1. FrYMnTe₃ (#63): r2SCAN mean spins with what they induce (Mn) 4.9 μB
2. EuCu₂Ge₂ (#139): r2SCAN+U mean spins with what they induce (Eu) 7.01 μB
3. RbKMnO₄ (#62): r2SCAN+U mean spins with what they induce (Mn) 1 μB
4. lanthanum manganite (#15): r2SCAN mean spins with what they induce (Mn) 3.98 μB
5. KMnAs (#129): r2SCAN mean spins with what they induce (Mn) 4.63 μB
6. Ni₂Rh₆Pt (#12): r2SCAN mean spins with what they induce (Ni) 0.96 μB
7. Tl2NbBr2Cl4 (C2/m): r2SCAN+rVV10 mean spins with what they induce (Nb) 1 μB
8. C₁₃H₉MnNO₅ (#74): r2SCAN+rVV10 mean spins with what they induce (Mn) 5 μB
9. manganese thiogallate (#6): r2SCAN mean spins with what they induce (Mn) 4.92 μB
10. HfFeSi (#62): r2SCAN mean spins with what they induce (Fe) 2 μB
11. PbFe(SeO₄)₂ (#12): r2SCAN+U mean spins with what they induce (Fe) 4 μB
12. SrLaVO₄ (#9): r2SCAN mean spins with what they induce (V) 1.9 μB
13. YCu₂O₄ (#88): r2SCAN (remark: With all its spins parallel, the crystal lies 28 meV per spin above this order in r2SCAN, which is far more than in the model. So its spins don't follow the model, and none of these values can be relied on) mean spins with what they induce (Cu) 0.99 μB
14. hcp palladium: r2SCAN mean spins with what they induce (Pd) 0.42 μB
15. EuAgBi (P63/mmc): r2SCAN+U mean spins with what they induce (Eu) 6.99 μB
16. Eu2MgSi2O7 (P-421m): r2SCAN+U mean spins with what they induce (Eu) 6.99 μB